Computed values

Calculations on ordered Hf$_{0.5}$Ti$_{0.5}$Ag$_5$ (I4/mmm, no. 139) with DFT (r2SCAN) yield an E$_f$ of 0.0 eV per atom.